DFT results

diamond cubic Si [Fd-3m], S–N complex (S_Si–N_i), charge +1, Cs symmetry, local vibrational mode: the 3rd highest of 3, mostly of atoms other than the defect's N and S by DFT-r2SCAN -> isotopic shift in harmonic frequency on replacing the defect's ¹⁴N with ¹⁵N -1.9 1/cm, change in harmonic wavenumber when one silicon-28 atom 1.76 Å from the defect's nitrogen is replaced by silicon-30 -10.3 1/cm